Calculated properties

| compound | space group | method | computed lowest direct bandgap [eV] | expt. |
|---|---|---|---|---|
| RuMo₂Se₄ (ruthenium molybdenum selenide) | P1̄ | r2SCAN+rVV10 | 0.55 | RuMo2Se4 (Chevrel phase, R-3): band gap = 1.3 eV |